{"formula": "one Li atom on free-standing monolayer 1H-WSe2 with a vacancy of one W and three of its Se neighbours (cut from the upper face)", "case": "where it lands from above", "xc": "r2SCAN+rVV10", "remark": "this method missed its lab check", "h above the central plane of the sheet [Å]": 0.67}
{"formula": "one Co atom on free-standing monolayer 1T-TiS2 with one S vacancy in the upper face", "case": "at its deepest site", "xc": "r2SCAN+rVV10", "h above the central plane of the sheet [Å]": -1.38, "atoms-in-molecules (AIM) charge on Co [e]": 0.08, "minimum Co–S separation [Å]": 2.08, "minimum Co–Ti separation [Å]": 2.54}
{"formula": "one Zr atom on free-standing monolayer 1H-MoS2 with two neighbouring S vacancies in the upper face", "case": "at the transition state for passing through", "xc": "r2SCAN+rVV10", "h above the central plane of the sheet [Å]": 0.41, "atoms-in-molecules (AIM) charge on Zr [e]": 1.35, "m_Hirshfeld(Zr) [μB]": 0.00, "M_tot [μB]": 0, "minimum Zr–S separation [Å]": 2.48, "minimum Zr–Mo separation [Å]": 2.51}
{"formula": "Sn single atom + V_Se(top) in free-standing 1H-MoSe₂ monolayer", "case": "adsorption site on approach from below", "xc": "r2SCAN+rVV10", "remark": "this method missed its lab check", "h above the central plane of the sheet [Å]": -3.34}
{"formula": "one Cr atom on free-standing monolayer h-BN with a single N vacancy", "case": "where it lands from above", "xc": "r2SCAN+rVV10", "remark": "this method missed its lab check", "h above the central plane of the sheet [Å]": 1.61}
{"formula": "Ga adatom on free-standing single-layer hexagonal BN with an SW defect", "case": "as adsorbed, incident from above", "xc": "r2SCAN+rVV10", "remark": "this method missed its lab check; the atom heals the defect", "h above the central plane of the sheet [Å]": 2.30}
{"formula": "Ru single atom + V_S(top) in free-standing 1H-TaS₂ monolayer", "case": "as adsorbed, incident from above", "xc": "rev-vdW-DF2", "remark": "the same calculation in r2SCAN+rVV10 missed its lab check", "h above the central plane of the sheet [Å]": 1.66}
{"formula": "Zn single atom + V_S(top) in free-standing 1H-MoS₂ monolayer", "case": "at the saddle point for penetration through the sheet", "xc": "r2SCAN+rVV10", "h above the central plane of the sheet [Å]": -2.04, "atoms-in-molecules (AIM) charge on Zn [e]": 0.82, "m_Hirshfeld(Zn) [μB]": 0.04, "M_tot [μB]": 0, "minimum Zn–S separation [Å]": 2.13, "minimum Zn–Mo separation [Å]": 2.61}
{"formula": "one In atom on free-standing monolayer 1T-PtSe2 with one Se vacancy in the upper face", "case": "where it lands from below", "xc": "r2SCAN+rVV10", "remark": "this method missed its lab check", "h above the central plane of the sheet [Å]": -3.20}
{"formula": "single In atom on unsupported 1H-phase MoSe₂ monolayer with one substitutional O at an upper-face Se site", "case": "adsorption site on approach from below", "xc": "r2SCAN+rVV10", "remark": "this method missed its lab check", "h above the central plane of the sheet [Å]": -3.89}
{"formula": "single W atom on unsupported 1H-phase WSe₂ monolayer with one substitutional O at an upper-face Se site", "case": "adsorption site on approach from below", "xc": "r2SCAN+rVV10", "remark": "this method missed its lab check", "h above the central plane of the sheet [Å]": -3.66}
{"formula": "one Zn atom on free-standing monolayer 1T-SnS2 with one S vacancy in the upper face", "case": "at the transition state for passing through", "xc": "r2SCAN+rVV10", "h above the central plane of the sheet [Å]": 0.43, "atoms-in-molecules (AIM) charge on Zn [e]": 0.44, "m_Hirshfeld(Zn) [μB]": 0.00, "M_tot [μB]": 0, "minimum Zn–S separation [Å]": 2.32, "minimum Zn–Sn separation [Å]": 2.48}